At the PET-OMAD-S (machine-learned potential) level, ScGaN2 in P3m1 shows a configurational energy (P3̄m1 ordering taken as zero) of 1.431 meV atom⁻¹.
At the DFT-LDA level, Cu₂CdSnO₄ in No. 162 (remark: doubtful: it includes the strain energy of another functional's geometry) shows a configurational energy (P3̄m1 ordering taken as zero) of -214.7 meV atom⁻¹.
At the PET-MAD-S 1.6 (machine-learned potential) level, Sc2Ge2Te5 in P3m1 (P3m1 order with 36% unlike pairs) (remark: doubtful: it includes the strain energy of another functional's geometry) shows a configurational energy (P3̄m1 ordering taken as zero) of 4.803 meV atom⁻¹.
At the r2SCAN+SOC level, HfNbAlC in No. 187 (P6̄m2 ordering, 33% unlike pairs) (remark: doubtful: it includes the strain energy of another functional's geometry) shows a configurational energy (P3̄m1 ordering taken as zero) of -22.36 meV atom⁻¹.
At the HSE06 hybrid DFT level, Cu₂InAlO₄ in No. 162 (remark: doubtful: it includes the strain energy of another functional's geometry) shows a configurational energy (P3̄m1 ordering taken as zero) of -57.39 meV atom⁻¹.
At the vdW-DF-C09 level, Cu2AlGaO4 in P312 (remark: doubtful: it includes the strain energy of another functional's geometry) shows a configurational energy (P3̄m1 ordering taken as zero) of -3.118 meV atom⁻¹.
According to HSEsol, ScInN₂ in No. 156 (remark: doubtful: it includes the strain energy of another functional's geometry) has a configurational energy (P3̄m1 ordering taken as zero) of 7.227 meV atom⁻¹.
According to GGA-PBEsol, Cu₂ScGaO₄ in No. 162 (remark: doubtful: it includes the strain energy of another functional's geometry) has a configurational energy (P3̄m1 ordering taken as zero) of 5.202 meV atom⁻¹.
At the GGA-PBE level, TiNbAlC in No. 187 (P6̄m2 ordering, 0% unlike pairs) (remark: doubtful: it includes the strain energy of another functional's geometry) shows a configurational energy (P3̄m1 ordering taken as zero) of 2.540 meV atom⁻¹.
According to PW91, LiCu₃In₂ in No. 194 (remark: doubtful: it includes the strain energy of another functional's geometry) has a configurational energy (P3̄m1 ordering taken as zero) of -8.528 meV atom⁻¹.
According to PW91, WMo₂N₃ in No. 187 (remark: doubtful: it includes the strain energy of another functional's geometry) has a configurational energy (P3̄m1 ordering taken as zero) of 2.328 meV atom⁻¹.
According to PET-MAD-S 1.6 (machine-learned potential), Al₂SeS in No. 186 (remark: doubtful: it includes the strain energy of another functional's geometry) has a configurational energy (P3̄m1 ordering taken as zero) of 0.376 meV atom⁻¹.